First-principles data

Calculations on Mn substituting for Si at the (111) twin boundary in MnP-type NiSi (0.88 solute atoms per nm²) with RPBE (remark: not checked against measurements; the solute's site lies off the boundary plane) yield an energy of segregation from the same kind of site in bulk NiSi to the most stable site (negative if bound) of -0.03 eV.